Calculated properties

(Dy + Ta)-doped rutile TiO<sub>2</sub> (16-f.u. cell, Ti sites substituted with 1 Dy and 1 Ta), lowest-energy configuration found, relaxed to zero stress, space group Cm, parent rutile axes with a ≤ b by PBEsol on r2SCAN+rVV10 geometries (remark: not checked against measurements; the rutile cell can't hold a distortion that may lower it) => mean Born dynamical charge of titanium in the a direction 6.14 e, avg. Ti Born effective charge (BEC, bb component) 6.14 e, mean Born effective charge Z*<sub>cc</sub> of Ti 7.35 e, mean Born dynamical charge of dysprosium in the a direction 4.45 e, avg. Dy Born effective charge (BEC, bb component) 4.45 e, mean Born effective charge Z*<sub>cc</sub> of Dy 5.02 e
8-formula-unit BaTiO<sub>3</sub> perovskite supercell with 1 Sr substituted for Ba and 1 Hf for Ti, one stress-free SQS supercell, R3m symmetry, a<sub>pc</sub> ≤ b<sub>pc</sub> ≤ c<sub>pc</sub> by PBEsol on r2SCAN+rVV10 geometries (remark: not checked against measurements) => mean Born dynamical charge of titanium in the a direction 6.08 e, avg. Ti Born effective charge (BEC, bb component) 6.08 e, mean Born effective charge Z*<sub>cc</sub> of Ti 6.08 e, mean Born dynamical charge of hafnium in the a direction 6.60 e, avg. Hf Born effective charge (BEC, bb component) 6.60 e, mean Born effective charge Z*<sub>cc</sub> of Hf 6.60 e